SnBr$_{4}$ on the hydroxylated (0001) face of alpha-phase Al$_{2}$O$_{3}$ bearing 15.3 bridging OH nm⁻² (associative (non-dissociative) adsorption at 0.73 nm⁻²) was studied in HSE06-D3//r2SCAN+rVV10 (remark: not checked against measurements; a bond of the surface opens), where its ΔE$_{ads}$ (negative means binding) equals -1.15 eV.